Computed values

Formula & System & Functional & Remark & Result \\
\hline
a 5-layer stack of WSe2 in AbA BcB CaC AcA CaC stacking & sites lettered from the bottom, anions in capitals & optB86b-vdW & not checked against measurements & distance between neighboring atomic planes at the interface of layers 1 and 2 from the bottom 3.197 Å; distance between neighboring atomic planes at the interface of layers 2 and 3 from the bottom 3.198 Å; distance between neighboring atomic planes at the interface of layers 3 and 4 from the bottom 3.188 Å; distance between neighboring atomic planes at the interface of layers 4 and 5 from the bottom 3.188 Å \\
5-layer stack of BN in Ab Bc Cb Bc Ca stacking & site order: bottom to top, uppercase = anion & optB86b-vdW & not checked against measurements & distance between neighboring atomic planes at the interface of layers 1 and 2 from the bottom 3.260 Å; distance between neighboring atomic planes at the interface of layers 2 and 3 from the bottom 3.263 Å; distance between neighboring atomic planes at the interface of layers 3 and 4 from the bottom 3.259 Å; distance between neighboring atomic planes at the interface of layers 4 and 5 from the bottom 3.255 Å \\
stack of α-In2Se3 (fourfold side down), α-In2Se3 (fourfold side up) and α-In2Se3 (fourfold side down) (bottom to top) in AbBcA BaCcB CaAbC stacking & site order: bottom to top, uppercase = anion & r2SCAN+rVV10 & not checked against measurements & distance between neighboring atomic planes at the interface of layers 1 and 2 from the bottom 3.067 Å; distance between neighboring atomic planes at the interface of layers 2 and 3 from the bottom 3.131 Å \\
WSe$_{2}$(bottom)/MoSe$_{2}$(middle)/WSe$_{2}$(top) trilayer in AbA CaC AcA registry & anion positions in capital letters, lowest plane first, strained to remove the lattice mismatch & rev-vdW-DF2 & not checked against measurements & distance between neighboring atomic planes at the interface of layers 1 and 2 from the bottom 3.172 Å; distance between neighboring atomic planes at the interface of layers 2 and 3 from the bottom 3.168 Å \\
5-layer stack of WS2 in AbA CaC AbA BaB AbA stacking & site order: bottom to top, uppercase = anion & r2SCAN+rVV10 & - & distance between neighboring atomic planes at the interface of layers 1 and 2 from the bottom 3.128 Å; distance between neighboring atomic planes at the interface of layers 2 and 3 from the bottom 3.118 Å; distance between neighboring atomic planes at the interface of layers 3 and 4 from the bottom 3.126 Å; distance between neighboring atomic planes at the interface of layers 4 and 5 from the bottom 3.135 Å \\
5-layer stack of MoS2 in AbA CaC BcB CbC BcB stacking & site order: bottom to top, uppercase = anion & optB86b-vdW & not checked against measurements & distance between neighboring atomic planes at the interface of layers 1 and 2 from the bottom 3.037 Å; distance between neighboring atomic planes at the interface of layers 2 and 3 from the bottom 3.036 Å; distance between neighboring atomic planes at the interface of layers 3 and 4 from the bottom 3.059 Å; distance between neighboring atomic planes at the interface of layers 4 and 5 from the bottom 3.060 Å \\
van der Waals stack of 3 H-phase MoTe$_{2}$ sheets in the order AbA, BaB, AbA & site order: bottom to top, uppercase = anion & r2SCAN+rVV10 & - & distance between neighboring atomic planes at the interface of layers 1 and 2 from the bottom 3.528 Å; distance between neighboring atomic planes at the interface of layers 2 and 3 from the bottom 3.528 Å \\
stack of MoS2, MoS2 and WS2 (bottom to top) in AbA CaC BcB stacking & anion positions in capital letters, lowest plane first, strained to remove the lattice mismatch & r2SCAN+rVV10 & not checked against measurements & distance between neighboring atomic planes at the interface of layers 1 and 2 from the bottom 3.103 Å; distance between neighboring atomic planes at the interface of layers 2 and 3 from the bottom 3.117 Å \\
a stack of α-In2Se3-type In2S3 (fourfold side up), α-In2Se3-type In2S3 (fourfold side down) and α-In2Se3-type In2S3 (fourfold side up) (bottom to top) in AcBbA BcCaB CbAaC stacking & sites lettered from the bottom, anions in capitals & rev-vdW-DF2 & not checked against measurements & distance between neighboring atomic planes at the interface of layers 1 and 2 from the bottom 2.958 Å; distance between neighboring atomic planes at the interface of layers 2 and 3 from the bottom 2.892 Å \\
a 6-layer stack of InSe in AbbA BccB AbbA BccB AbbA BccB stacking & sites lettered from the bottom, anions in capitals & DFT (LDA) & not checked against measurements & distance between neighboring atomic planes at the interface of layers 1 and 2 from the bottom 2.862 Å; distance between neighboring atomic planes at the interface of layers 2 and 3 from the bottom 2.863 Å; distance between neighboring atomic planes at the interface of layers 3 and 4 from the bottom 2.868 Å; distance between neighboring atomic planes at the interface of layers 4 and 5 from the bottom 2.863 Å; distance between neighboring atomic planes at the interface of layers 5 and 6 from the bottom 2.864 Å \\